barium iridium fluoride (BaIr2F12) [P-1, triclinic]; r2SCAN+rVV10; calculated E_gap 0.5 eV
Y-Ni-Cu compound Y2Ni2Cu [Immm, orthorhombic]; r2SCAN; calculated E_gap 0.0 eV
Pd-Ag-Zn compound PdAg2Zn3 [Cmmm, orthorhombic]; r2SCAN; calculated E_gap 0.0 eV
ordered La3GeTe0.5Se1.5 [C2/m, monoclinic]; HSE06; calculated E_gap 0.0 eV
CoSn3Te [P21]; HSE06; calculated E_gap 0.0 eV
C4H14Br4N2Pb [P-1, triclinic]; HSE06; calculated E_gap 3.2 eV
pyrochroite manganese dihydroxide; HSE06; calculated E_gap 3.5 eV
Cs3NaTi2Cl9 [C2/m]; HSE06; calculated E_gap 0.0 eV
Y2RuIrGa4 [Amm2]; r2SCAN; calculated E_gap 0.0 eV
CuSb2S4 [Fd-3m, cubic]; HSE06; calculated E_gap 0.0 eV
Sr5N2S2 [C2/m]; HSE06; calculated E_gap 1.7 eV
scandium protactinium sulfide (ScPaS3) [Cmcm, orthorhombic]; HSE06; calculated E_gap 0.2 eV
barium cadmium vanadium oxide (BaCdV2O7) [Pnma, orthorhombic]; HSE06; calculated E_gap 4.7 eV
potassium samarium terbium selenide (K3Sm2TbSe6) [C2/m, monoclinic]; r2SCAN+rVV10 (remark: 4f levels left out); calculated E_gap 2.2 eV
Ba3SrCa4 [Pmn21]; r2SCAN; calculated E_gap 0.0 eV
cesium thulium uranium sulfide (Cs2Tm2US6) [C2/m, monoclinic]; r2SCAN+rVV10 (remark: 4f levels left out); calculated E_gap 1.0 eV